PBEsol predicts that amorphous Ni5Al3 (melt-quenched, begun with parallel moments) (remark: a learned potential made the glass) has a shortest Al–Al nearest-neighbor distance of 2.52 angstrom, a shortest Al–Ni nearest-neighbor distance of 2.21 angstrom and a shortest Ni–Ni nearest-neighbor distance of 2.24 angstrom.